Simulation summary

1. Ba2MgMoO6 [Fm-3m], Zn substituting for Mg, 1 in 4: r2SCAN meta-GGA substitution energy E$_{sub}$ 3.07 eV
2. In4GaAsSb4 [Imm2], neutral Sb vacancy (site 2 of 4), 30-atom cell, from the pure elements: PET-MAD-S 1.6 (machine-learned potential) formation energy 2.53 eV
3. Y$_3$Pt$_2$AuZn$_3$ [P31m, No. 157], $\mathrm{Mn_{Pt}}$, 1 in every 6 substituted: r2SCAN meta-GGA substitution energy E$_{sub}$ 3.05 eV
4. ordered Ba$_{0.75}$Ca$_{0.25}$(110) slab [P4/mmm, No. 123], d$_{slab}$ = 6.8 Å: r2SCAN+SOC calculated bandgap 0.00 eV
5. MgAg$_2$In [Fm$\bar{3}$m, No. 225], $\mathrm{Au_{Ag}}$, 1 in every 16 substituted: DFT-LDA (remark: doubtful) N(E) within ~0.4 eV of E$_F$ 0.244 states/eV per atom
6. Sc$_4$PdNi$_2$Zn [R$\bar{3}$m, No. 166]: r2SCAN meta-GGA unit cell dimension a 4.571 Å, c 22.40 Å
7. Zr$_3$CoNi$_2$Al$_3$(10$\bar{1}$0) slab [P$\bar{6}$2m, No. 189], d$_{slab}$ = 11.7 Å: HSE06 hybrid DFT WF 3.70 eV
8. FeCo$_2$B(010) slab [Pnma, No. 62], d$_{slab}$ = 9.8 Å: HSE06 hybrid DFT calculated bandgap 0.00 eV
9. CaNb$_2$Ru$_3$ [P4/mmm, No. 123], $\mathrm{Mo_{Nb}}$, 1 in every 8 substituted: DFT (PBEsol) substitution energy E$_{sub}$ 1.27 eV
10. Ba4N2HBr [R-3m], neutral Ba vacancy (6-fold site), 32-atom cell: DFT (PBEsol) total spin moment per cell 2 μB, maximum local spin moment 0.451 μB
11. Fe$_4$Zn$_3$, thin film exposing the (001) face, ~10 Å slab cut parallel to {100} of the cubic parent structure, with Hg occupying the outermost Zn sites: PBEsol+SOC N(E) within ~0.2 eV of E$_F$ 0.895 states/eV per atom, maximum local spin moment 2.350 μB, maximum on-site orbital magnetic moment (absolute value) 0.056 μB
12. Zr$_4$PtCu(100) slab [I422, No. 97], d$_{slab}$ = 10.0 Å: r2SCAN+SOC WF 3.23 eV